crystal; symmetry; system; method; bulk modulus [GPa]
FeNi₃Ag; Cmcm; -; EAM (force field); 120
MgPtSn; F4̄3m; -; rVV10; 85
Pd₈Ag₃; C2/m; -; SevenNet-0 (machine-learned potential); 130
MgSn₃N₄; Pm3̄m; -; BLYP; 130
YTiAu6; P1; P1 order with 67% unlike pairs; PET-OMat-S (machine-learned potential); 117
Ta₂WO₈; Cm; -; PET-OMat-S (machine-learned potential); 185
K2CaCd2Te4; C2/m; -; MACE-MPA-0+D3(BJ) (machine-learned potential); 20
Rh₄NiMn₅; P3m1; -; PET-OMat-S (machine-learned potential); 211